DFT results

crystal	symmetry	case	functional	remark	result	measured
MgHfNi4	F-43m	(001) biaxial strain, ε = -3.6%	optB86b-vdW	-	D(E) averaged from about 0.2 eV below to about 0.2 eV above E_F 0.649 states/eV per atom; strain energy 27.23 meV/atom; avg. in-plane stress (+ = tension) -9.749 GPa	-
baddeleyite TiO2	-	+2% uniaxial strain parallel to [010]	mBEEF	-	directionally averaged hole effective mass (harmonic mean) 1.064 mₑ	unstrained TiO2 (anatase, I41/amd): hole mass 0.8 m_e (298 K)
KLiCdSe2	C2/m	-	r2SCAN50+SOC	-	theoretical band gap 4.71 eV	-
Ti6C3N2	C2/m	(010) biaxial strain, ε = -3%	r2SCAN	-	maximum distance from C to its first-shell neighbors 2.171 angstrom; strain along the (010) plane normal 1.683 %	-
Pd6Cu2B	Fm-3m	+3% biaxial strain in the (001) plane	PBEsol	-	optical reflectance for 589 nm light 64.28 %; n(589 nm) 2.035; optical constant k at λ = 589 nm 3.684; optical constant k at λ = 193 nm 1.577	-
CuSn2Zn3O6	P4mm	-	SG4	-	D(E) averaged from about 0.4 eV below to about 0.4 eV above E_F 0.320 states/eV per atom	-
In3Al2P5	R3m	-	optB88-vdW	-	directionally averaged hole effective mass (harmonic mean) 0.251 mₑ	-
Ca2NbO4	I4/mmm	-	SevenNet-0 (machine-learned potential)	-	atomic volume 14.0 Å3/atom	-
SrPtF6	Fm-3m	+4.5% biaxial strain in (001), no Poisson relaxation	HSE06	doubtful	directionally averaged hole effective mass (harmonic mean) 7.639 mₑ	-
Na2HI	P4/mmm	-	PBEsol+D3	-	lowest zone-center optical phonon frequency (negative if imaginary) -162.1 cm⁻¹; lowest photon energy hν with α ≥ 10 μm⁻¹ 3.462 eV; optical reflectance for 589 nm light 11.72 %; n(589 nm) 2.041; optical constant k at λ = 589 nm 0.000; n(193 nm) 1.991	-
Fe2WCSn	P4/mmm	(001) biaxial strain, ε = -2%	PBEsol	-	D(E) averaged from about 0.2 eV below to about 0.2 eV above E_F 0.722 states/eV per atom; spin polarization near E_F -25.29 %; largest on-site spin moment 1.645 Bohr magnetons; orbital magnetic moment of the most magnetic element 0.063 Bohr magnetons; strain energy 16.63 meV/atom; avg. in-plane stress (+ = tension) -10.78 GPa	-
Hf2ScN	P63/mmc	-	rMS-RPBEl	-	D(E) averaged from about 0.2 eV below to about 0.2 eV above E_F 0.892 states/eV per atom	-
C4H5NO4Se	P-1	-	rVV10	without LO-TO splitting	highest-frequency Γ mode without LO–TO splitting 3138 cm⁻¹	-
Mg2Cd2ZnTe5	Imm2	-	vdW-DF-cx	-	formation energy from the elements -0.54 eV/atom	-
W2SnS6	P3m1	(0001) biaxial strain, ε = -2%	rSCAN	doubtful: the gap is so narrow that the bands may be crossed or inverted	theoretical direct band gap 1.302 eV	-
HfTi3Bi2P2	P3m1	-	PET-MAD-S 1.6 (machine-learned potential)	-	formation energy from the elements -0.88 eV/atom	-